DFT-HSE06 gives YPtNi (#189) a calculated band gap of 0.00 eV.
DFT-PBEsol predicts that a (100)-oriented surface of TaNb6Mo2 (#12) (9.7 Å thick) has a work function of 3.90 eV.